Simulation summary

With r²SCAN+rVV10, we obtain for a surface Hf atom (bonded to H and 6 O; 0.9 Å below the adsorbate-free surface's top heavy atom) beside intact adsorbed SiH(NMe2)3 on pristine monoclinic HfO<sub>2</sub>(-111) (adsorbed at an areal density of 0.76/nm²) an internuclear distance of the hafnium-hydrogen bond of 1.98 Å, a shortest Hf–O bond length of 2.00 Å and a longest Hf-O bond distance of 2.34 Å.